Computed values

InGa2AlO6 (space group C2/c), H interstitial defect by r²SCAN, against HSE06's band edges => formation energy of interstitial H⁺ at the valence-band top, from H2 gas -2.36 eV